DFT results

According to dielectric-dependent r²SCAN hybrid on r²SCAN geometries, the perfect a-type screw dislocation in the basal plane of hexagonal aluminium nitride (P63mc) (Burgers vector 1/3⟨11-20⟩, line along ⟨11-20⟩, core structure: glide set, reconstructed with a double period, dipole array with cores 15 Å apart) (remark: the same calculation in HSE06 missed its lab check) has an E_HOMO − E_VBM(bulk), with bulk Eg = 6.64 eV of 2.18 eV and a lowest unoccupied level relative to the bulk VBM (bulk band gap 6.64 eV) of 6.09 eV.